Computed values

Compound, Space group, Functional, Calculated bandgap energy [eV]
InGaBN3, Imm2, HSE06 hybrid DFT, 2.3